{"compound": "CaCuF4", "space_group": "I4/mcm", "method": "HSE06 hybrid DFT", "calculated energy gap [eV]": 5.60}
{"compound": "Pt8Ga7Sn9", "space_group": "F-43m", "system": "without spin polarization", "method": "r2SCAN meta-GGA", "calculated energy gap [eV]": 0.00}